Q: What does r2SCAN with spin–orbit coupling give for ZnAu2O4 (I4_1/a)?
A: The valence-band spin splitting is 0.00 meV, the spin-splitting parameter α of the valence band is 0.00 eV Å, the conduction band spin-splitting energy is 0.00 meV and the CB spin-splitting coefficient α is 0.00 eV Å.

Q: What does r2SCAN with spin–orbit coupling give for ordered PbTe0.8S0.2 (R-3m)?
A: The valence-band spin splitting is 0.00 meV, the spin-splitting parameter α of the valence band is 0.00 eV Å, the conduction band spin-splitting energy is 0.00 meV and the CB spin-splitting coefficient α is 0.00 eV Å.

Q: What does r2SCAN with spin–orbit coupling give for NaSbI4 (C2/m)?
A: The valence-band spin splitting is 0.00 meV, the spin-splitting parameter α of the valence band is 0.00 eV Å, the conduction band spin-splitting energy is 0.00 meV and the CB spin-splitting coefficient α is 0.00 eV Å.

Q: What does r2SCAN with spin–orbit coupling give for RbF4 (P1)?
A: The valence-band spin splitting is 23 meV and the conduction band spin-splitting energy is 1 meV.

Task: estimate the r2SCAN with spin–orbit coupling result for Na3BeAlSi2O8 (P2_12_12).
Answer: valence-band spin splitting 0.00 meV and conduction band spin-splitting energy 0.00 meV

Q: What does r2SCAN with spin–orbit coupling give for Cu4SiP8 (I4_1/a)?
A: The valence-band spin splitting is 0.00 meV, the spin-splitting parameter α of the valence band is 0.00 eV Å, the conduction band spin-splitting energy is 0.00 meV and the CB spin-splitting coefficient α is 0.00 eV Å.

Task: estimate the r2SCAN with spin–orbit coupling result for LiAgInF5 (C2/c).
Answer: valence-band spin splitting 0.00 meV, spin-splitting parameter α of the valence band 0.00 eV Å, conduction band spin-splitting energy 0.00 meV and CB spin-splitting coefficient α 0.00 eV Å

Task: estimate the r2SCAN with spin–orbit coupling result for Na2BaTi2Si4O14 (Ima2).
Answer: valence-band spin splitting 0.00 meV and conduction band spin-splitting energy 0.00 meV

Q: What does r2SCAN with spin–orbit coupling give for YAlH6 (R-3m)?
A: The valence-band spin splitting is 0.00 meV, the spin-splitting parameter α of the valence band is 0.00 eV Å, the conduction band spin-splitting energy is 0.00 meV and the CB spin-splitting coefficient α is 0.00 eV Å.

Q: What does r2SCAN with spin–orbit coupling give for BaSe (R3m)?
A: The valence-band spin splitting is 0.00 meV and the conduction band spin-splitting energy is 0.00 meV.

Task: estimate the r2SCAN with spin–orbit coupling result for BaBiSe3 (C2/m).
Answer: valence-band spin splitting 0.00 meV, spin-splitting parameter α of the valence band 0.00 eV Å, conduction band spin-splitting energy 0.00 meV and CB spin-splitting coefficient α 0.00 eV Å

Task: estimate the r2SCAN with spin–orbit coupling result for C5H11NO2S (C2/c).
Answer: valence-band spin splitting 0.00 meV, spin-splitting parameter α of the valence band 0.00 eV Å, conduction band spin-splitting energy 0.00 meV and CB spin-splitting coefficient α 0.00 eV Å

Task: estimate the r2SCAN with spin–orbit coupling result for K2Li2HfSe4 (C2/m).
Answer: valence-band spin splitting 0.00 meV, spin-splitting parameter α of the valence band 0.00 eV Å, conduction band spin-splitting energy 0.00 meV and CB spin-splitting coefficient α 0.00 eV Å

Task: estimate the r2SCAN with spin–orbit coupling result for SrGaF5 (C2/c).
Answer: valence-band spin splitting 0.00 meV, spin-splitting parameter α of the valence band 0.00 eV Å, conduction band spin-splitting energy 0.00 meV and CB spin-splitting coefficient α 0.00 eV Å

Task: estimate the r2SCAN with spin–orbit coupling result for C24H30S2Se4 (P-1).
Answer: valence-band spin splitting 0.00 meV, spin-splitting parameter α of the valence band 0.00 eV Å, conduction band spin-splitting energy 0.00 meV and CB spin-splitting coefficient α 0.00 eV Å

Q: What does r2SCAN with spin–orbit coupling give for GaTeI7 (Pc)?
A: The valence-band spin splitting is 56 meV, the spin-splitting parameter α of the valence band is 0.42 eV Å and the conduction band spin-splitting energy is 72 meV.